DFT results

crystal & space group & method & result \\
\hline
In2Te2BrCl & Pm & r2SCAN+rVV10 & magnetic moment per atom 0.00 μB per atom \\
rhombohedral Pb2BrCl3 & R3m & r2SCAN+rVV10 & computed min. direct gap 3.82 eV \\